Simulation summary

ScIn2AlO6 (R3), R3 order with 46% unlike pairs
functional: PBE0
remark: doubtful: it includes the strain energy of another functional's geometry
E_rel (reference: R3 ordering, 42% unlike pairs): 1.084 meV per atom